Within RPA@r²SCAN, TaPt2Cu [Pmmm] is found to have a ΔH<sub>f</sub> of -0.54 eV atom⁻¹.
In<sub>5</sub>N<sub>4</sub>As [I-4m2, tetragonal] was studied in HSE06, where its ΔH<sub>f</sub> equals 0.12 eV atom⁻¹.
BaAuSeF [P4/nmm, tetragonal] was studied in r2SCAN, where its ΔH<sub>f</sub> equals -2.13 eV atom⁻¹.
SrBeSbH [P3m1] was studied in AM05, where its ΔH<sub>f</sub> equals -0.58 eV atom⁻¹.
Within PBEsol, quaternary Heusler MnCoNiSn [F-43m, cubic] is found to have a ΔH<sub>f</sub> of -0.10 eV atom⁻¹.
CsScSeTe [R3m] was studied in PBEsol, where its ΔH<sub>f</sub> equals -1.41 eV atom⁻¹.
Within SG4, Mg2Sn2P3Sb [C2] is found to have a ΔH<sub>f</sub> of -0.18 eV atom⁻¹.
intermetallic Ti<sub>4</sub>RuPd [P4/mmm, tetragonal] was studied in r2SCAN, where its ΔH<sub>f</sub> equals -0.52 eV atom⁻¹.